First-principles data

* GaAs/Al$_{0.75}$Ga$_{0.25}$As$_{0.6875}$P$_{0.3125}$ heterojunction, pseudomorphic on GaAs(001): HSE06 with spin–orbit coupling electron barrier from the first layer into the second 0.074 eV, hole barrier from the first layer into the second 0.531 eV, computed first layer's gap 1.304 eV, computed second layer's gap 1.909 eV